SrCuV2O7 [#62], (100) surface, outermost layer O, subsurface O and V, from the bulk band edges
functional: HSE06
ionization potential: 9.7 eV